According to r²SCAN, Co at a Σ = 13 (31-40)[0001] symmetric tilt GB in hexagonal close-packed Ru (Ru substitutional site, 3.0 Å off the boundary plane, 1 solute/0.83 nm²) (remark: this method missed its lab check) has an impurity segregation energy with respect to the substitutional position in bulk Ru (negative = attractive) of -0.17 eV.